According to r²SCAN, Al1 Bi1 O3 [P4mm, #99] has a ρ of 7.99 g/cm^3, a formation energy with respect to competing phases of 53 meV/atom and a crystal binding energy relative to isolated atoms of 5.13 eV atom⁻¹. Measurements on Al1 Bi1 O3 (perovskite, R3c) find a density of 8.201 g/cm³ (from unit-cell volume).
At the r²SCAN level, C1 Na1 O2 Ti2 [P-3m1, #164] shows a formation energy of -2.20 eV atom⁻¹.